(11-20) hexagonal CuInS2 surface (#194), 5.9-Å-thick slab
functional: GGA-PBE
surface energy γ: 0.30 J/m^2

(1 1 0) zincblende CdSe surface (#216), 6.6-Å-thick slab
functional: GGA-PBE
surface energy γ: 0.30 J/m^2

(0001) β-Si3N4 surface (#176), 4.4-Å-thick slab
functional: GGA-PBEsol
remark: doubtful: it includes the strain energy of another functional's geometry
surface energy γ: 3.03 J/m^2
observed: Si3N4 (phase not stated): mean surface energy = 1.8 J/m² (powder, clean, not oxidised)

(0 1 0) monoclinic InGa3P2As2 surface (#8), 6.0-Å-thick slab
functional: GGA-PBEsol
surface energy γ: 0.76 J/m^2

RhCo (P-6m2), (11-20) surface, 8.0 Å film
functional: GGA-PBE
surface energy γ: 2.27 J/m^2

rock-salt SrS (Fm-3m), (001) surface, 17.9 Å film
functional: PET-OMAD-S (machine-learned potential)
surface energy γ: 0.42 J/m^2

(11-20) rhombohedral CdBe4S3Se2 surface (#160), 7.2-Å-thick slab
functional: MACE-MPA-0 (machine-learned potential)
surface energy γ: 0.28 J/m^2

(11-20) rhombohedral Al2CTe surface (#160), 5.4-Å-thick slab
functional: LDA
remark: doubtful: it includes the strain energy of another functional's geometry
surface energy γ: 0.96 J/m^2

YFe2Si2 (I4/mmm), (100) surface, 7.8 Å film
functional: GGA-PBEsol
remark: doubtful
surface energy γ: 2.61 J/m^2

(10-10) trigonal Li5Al4 surface (#164), 11.5-Å-thick slab
functional: SevenNet-0 (machine-learned potential)
surface energy γ: 0.78 J/m^2

(1 0 0) tetragonal GeO2 surface, 8.9-Å-thick slab
functional: PBE+D3
remark: doubtful: it includes the strain energy of another functional's geometry
surface energy γ: 1.08 J/m^2

(1 0 0) orthorhombic Ni2Ge surface, 5.2-Å-thick slab
functional: GGA-PBE
surface energy γ: 1.18 J/m^2

Pt2GeSi (Pmn21), (100) surface, 3.6 Å film
functional: GGA-PBEsol
surface energy γ: 1.13 J/m^2

(1 0 0) tetragonal PtPdSi surface (#119), 8.2-Å-thick slab
functional: GGA-PBE
remark: doubtful
surface energy γ: 1.23 J/m^2

(0 1 0) monoclinic AgCuSnSe3 surface (#8), 4.1-Å-thick slab
functional: GGA-PBEsol
surface energy γ: 0.32 J/m^2

(10-10) delta′-NbN surface (#194), 5.2-Å-thick slab
functional: GGA-PBE
surface energy γ: 2.11 J/m^2

(1 1 0) alpha-Ca surface, 17.4-Å-thick slab
functional: GGA-PBE
surface energy γ: 0.54 J/m^2

Ag3Cd (P63/mmc), (0001) surface, 4.7 Å film
functional: GGA-PBEsol
surface energy γ: 0.87 J/m^2

(0 0 1) orthorhombic LaMnSi2 surface (#63), 4.0-Å-thick slab
functional: GGA-PBE
surface energy γ: 1.35 J/m^2

(11-20) rhombohedral LiAlS2 surface (#160), 5.7-Å-thick slab
functional: PET-OMAD-S (machine-learned potential)
surface energy γ: 0.46 J/m^2

(0 1 0) orthorhombic Ba2CuO3 surface (#71), 6.2-Å-thick slab
functional: GGA-PBEsol
surface energy γ: 0.88 J/m^2

SnSiO4 (I41/amd), (110) surface, 7.0 Å film
functional: rigid-ion Morse (force field)
surface energy γ: 2.15 J/m^2

BaCaGa4P4 (P-3m1), (11-20) surface, 5.9 Å film
functional: GGA-PBE
surface energy γ: 0.76 J/m^2

(0001) alpha-Ga2O3 surface, 13.4-Å-thick slab
functional: MACE-MPA-0 (machine-learned potential)
surface energy γ: 0.99 J/m^2